With r2SCAN meta-GGA, we obtain for Sc2MgSi2 (P4/mbm) a states at the Fermi level of 0.31 per eV per atom.
With r2SCAN meta-GGA, we obtain for monoclinic Au2 N1 Pt1 Sr8 (P2/m, No. 10) a states at the Fermi level of 0.49 per eV per atom.
With r2SCAN meta-GGA, we obtain for tetragonal Mo1 Nb1 W1 (I4mm, No. 107) a states at the Fermi level of 0.37 per eV per atom.
With r2SCAN meta-GGA, we obtain for tetragonal Ga3 Ir4 Zr1 (P4/mmm, No. 123) a states at the Fermi level of 0.29 per eV per atom.
Calculations on tetragonal Au1 Ca3 Pd2 (P4/mmm, No. 123) with r2SCAN meta-GGA yield a states at the Fermi level of 0.34 per eV per atom.
With r2SCAN meta-GGA, we obtain for rhombohedral Ag9 Ca2 In1 (R-3m, No. 166) a states at the Fermi level of 0.31 per eV per atom.
With r2SCAN meta-GGA, we obtain for cubic C1 Cu3 Nb3 (Fd-3m, No. 227) a states at the Fermi level of 0.50 per eV per atom.
With r2SCAN meta-GGA, we obtain for monoclinic Ba2 Ir1 Zn2 (C2/m, No. 12) a states at the Fermi level of 0.52 per eV per atom.